First-principles data

Measurements on SnSO4 (Pnma) find a formation enthalpy of -887 kJ/mol (298.15 K). We ran r2SCAN+rVV10 on SnSO4 (P-1) and found that its formation energy per atom is -1.50 eV atom⁻¹.
We ran r2SCAN with HSE06 band edges on W_Sb in ScTiSbO6 (P-31c) and found that its (0/-1) thermodynamic transition level above the valence band edge is 3.76 eV and its (0/-1) thermodynamic transition level below the conduction band edge is 0.68 eV.
We ran r2SCAN on a (010)-oriented surface of CaScO(BO3) (Pnma) (terminated by half a layer of CaScO(BO3) over CaScO(BO3)) and found that its depth of empty surface states below the conduction band minimum is 0.40 eV and its direction-averaged surface stress (tensile positive) is 0.4 N/m.
When As_i in InAsSe3 (C2/m) is calculated with HSE06 (remark: further charges may be stable), the (+1/0) thermodynamic transition level above the valence band edge is 0.83 eV and the (+1/0) thermodynamic transition level below the conduction band edge is 0.05 eV.
When Te_Ga in Ga2TeSe2 (I41md) is calculated with r2SCAN+rVV10 with HSE06 band edges (remark: further charges may be stable; From another starting structure this defect rearranged the whole cell, so a lower form exists, its energies are upper limits, and its levels may be wrong), the photoluminescence linewidth at 300 K for recombination of a conduction-band electron with the defect in charge state 0 is 0.37 eV.
When a (110)-oriented surface of Sc6Mg2N (Fm-3m) (terminated by 2 Sc over Sc2Mg2N) is calculated with r2SCAN, the WF is 3.46 eV.
When P_i migration in orthorhombic Si2N2O (Cmc21) (singly positive) is calculated with HSE06, the [0 0 1] migration barrier is 0.97 eV.
We ran r2SCAN on a (110)-oriented surface of TaFeRu2 (Fm-3m) (terminated by TaFeRu2 over TaFeRu2) and found that its μ_loc (topmost Fe atoms) is 3.42 μB and its μ_loc (topmost Ru atoms) is 0.57 μB.
When a (001)-oriented surface of ordered Ge0.3125Si0.6875 (P1) (terminated by half a layer of Ge over Si, Ge and Si, from the bulk band edges) is calculated with r2SCAN, the electron affinity is 4.21 eV.
We ran r2SCAN+rVV10 with HSE06 band edges on La_Sr in ordered Sr0.5Ca0.5Te0.5Se0.5 (R3m) and found that its (+1/0) thermodynamic transition level above the valence band edge is 2.37 eV and its (+1/0) thermodynamic transition level below the conduction band edge is 0.04 eV.
We ran r2SCAN+rVV10 on a (001)-oriented surface of AgCd2GaTe4 (I-42m) (terminated by half a layer of Cd over 2 Te) and found that its shift of the outer Cd atoms toward the vacuum, relative to the slab midplane is -1.54 Å.
When a (010)-oriented surface of GdP5 (P21/m) (terminated by GdP over P, from the bulk band edges) is calculated with r2SCAN, the ionization potential (IP) is 4.34 eV.